formula, space group, case, functional, remark, result
zinc-blende beryllium monoxide, -, +1.5% isotropic strain within the (001) plane, PET-OMat-S (machine-learned potential), -, "energy relative to the unstrained cell 3.384 meV/atom; mean in-plane stress, positive in tension 5.061 GPa"
HgBeS2, "P-4m2, tetragonal", under uniaxial strain of -2.25% in the [001] direction, DFT (LDA), -, "energy relative to the unstrained cell 1.980 meV/atom; uniaxial stress, positive in tension -1.436 GPa"
AlGaScN3, "P3m1, trigonal", -0.75% isotropic strain within the (0001) plane, PET-MAD-S 1.6 (machine-learned potential), -, "energy relative to the unstrained cell 2.057 meV/atom; mean in-plane stress, positive in tension -4.622 GPa"
indium mononitride (InN), -, under uniaxial strain of +1.5% in the [1-100] direction, DFT-PBEsol, -, "energy relative to the unstrained cell 1.508 meV/atom; uniaxial stress, positive in tension 2.285 GPa"
silver aluminum ditelluride (AgAlTe2), "I-42d, tetragonal", -0.8% isotropic strain within the (110) plane, DFT-r2SCAN, -, "energy relative to the unstrained cell 0.946 meV/atom; mean in-plane stress, positive in tension -0.616 GPa"
tetragonal rutile tin(IV) oxide, -, -2% isotropic strain within the (110) plane, PET-OMat-S+D3(BJ) (machine-learned potential), -, "energy relative to the unstrained cell 15.99 meV/atom; mean in-plane stress, positive in tension -10.76 GPa"
Ga2ZnSiAs4, "I-42m, tetragonal", "(100) in-plane biaxial strain of +2%, no out-of-plane cell relaxation", DFT-r2SCAN, -, "energy relative to the unstrained cell 9.027 meV/atom; mean in-plane stress, positive in tension 3.128 GPa"
Sn7Si, R3m, +1.5% biaxial strain in the (11-20) plane, HSEsol, -, "energy relative to the unstrained cell 4.669 meV/atom; mean in-plane stress, positive in tension 1.541 GPa"
cubic spinel cadmium indium oxide, -, under uniaxial strain of +0.5% in the [001] direction, PET-OMat-S (machine-learned potential), -, "energy relative to the unstrained cell 0.090 meV/atom; uniaxial stress, positive in tension 0.395 GPa"
Cu5Ag, "P4/mmm, tetragonal", under uniaxial strain of -0.75% in the [110] direction, DFT-HSE06, "doubtful: the k-mesh, or the interpolation on it, may be too coarse", "energy relative to the unstrained cell 0.010 meV/atom; uniaxial stress, positive in tension -0.324 GPa"
Pd3Si2, "R-3m, rhombohedral", "(0001) in-plane biaxial strain of +2.4%, no out-of-plane cell relaxation", MACE-MPA-0 (machine-learned potential), -, "energy relative to the unstrained cell 11.57 meV/atom; mean in-plane stress, positive in tension 4.862 GPa"
Ba3Sb2O8, "R-3m, rhombohedral", -2.4% isotropic strain within the (0001) plane, PET-OMat-S (machine-learned potential), -, "energy relative to the unstrained cell 6.300 meV/atom; mean in-plane stress, positive in tension -2.401 GPa"
SnGeSi4, "I-4m2, tetragonal", -2.25% isotropic strain within the (001) plane, PET-OMat-S (machine-learned potential), -, "energy relative to the unstrained cell 9.626 meV/atom; mean in-plane stress, positive in tension -3.018 GPa"
epsilon-InSe, P-6m2, +1.5% uniaxial strain along [11-20], r2SCAN+rVV10, -, "energy relative to the unstrained cell 1.198 meV/atom; uniaxial stress, positive in tension 0.858 GPa"
ordered Mg0.5Zn0.5Se, "P3m1, trigonal", under uniaxial strain of -1% in the [0001] direction, MACE-MPA-0 (machine-learned potential), -, "energy relative to the unstrained cell 0.566 meV/atom; uniaxial stress, positive in tension -0.703 GPa"
ordered CdS0.6Se0.4, "I-4m2, tetragonal", under uniaxial strain of +1% in the [001] direction, SevenNet-l3i5 (machine-learned potential), -, "energy relative to the unstrained cell 0.210 meV/atom; uniaxial stress, positive in tension 0.250 GPa"